DFT results

- reaction Al(N(CH3)2)(iPr-amd)* → Al(iPr-amd)* + N(CH3)2* on Al-terminated θ-CuAl2(001), iPr-amd: N,N'-diisopropylacetamidinate: rev-vdW-DF2 Al-N bond length in the transition state (breaking bond) 3.21 Å, imaginary frequency of the transition state (magnitude, rigid slab) 83 cm-1, q_Bader(ads) at the TS -0.76 e, ΔZPE‡ (forward) -0.09 eV
- splitting of AlH(N(CH3)2)* into AlH* and N(CH3)2* on the Al/Sc termination of Al3Sc(111): rev-vdW-DF2 Al-N bond length in the transition state (breaking bond) 2.87 Å, imaginary frequency of the transition state (magnitude, rigid slab) 102 cm-1, q_Bader(ads) at the TS -1.21 e, ΔZPE‡ (forward) -0.07 eV